Sn5ZnSe3Te3 (space group P3m1); PET-MAD-S 1.6 (machine-learned potential); elastic constant C11: 35.98 GPa; elastic constant C12: 55.44 GPa; elastic constant C13: 6.17 GPa; elastic constant C33: 63.32 GPa; elastic constant C44: 8.61 GPa
BaLaCuS2Se (space group Cmcm); SevenNet-l3i5 (machine-learned potential); lowest optical phonon at the zone centre (negative if imaginary): 27.27 cm⁻¹